Computed values

At the MS-PBEl level, BiInS in C2/m, monoclinic (remark: doubtful: it includes the strain energy of another functional's geometry) shows an energy of formation of -0.3 eV per atom. According to r²SCAN, Ga_Si in MnP-type platinum monosilicide (doped with 25% gallium) has a lattice constant a of 5.606 Å, a lattice constant b of 3.592 Å, a lattice constant c of 6.055 Å, a mean distance from the doped site to its 8 nearest neighbours of 2.645 Å and a change in volume per atom of 0.951 %. According to r²SCAN, Sc2GeS in R-3m, rhombohedral has a density of states within about 0.2 eV of the Fermi level of 0.223 states/eV per atom and a mean Fermi velocity of 5.170 10⁵ m/s. According to SCAN+rVV10, Pd_Sn in A15 niobium-three-tin (1 out of 8) has a density of states within about 0.4 eV of the Fermi level of 1.052 states/eV per atom.